First-principles data

1. hexagonal La₂O₃, migration of the N interstitial, path: the lowest for long-range travel within one plane, charge -3: PBEsol (remark: not checked against measurements) lowest principal value of the saddle's elastic dipole less the ground state's orientation average (positive if it expands the crystal) 3.5 eV, middle principal value of the saddle's elastic dipole less the ground state's orientation average (positive if it expands the crystal) 10.9 eV, highest principal value of the saddle's elastic dipole less the ground state's orientation average (positive if it expands the crystal) 19.2 eV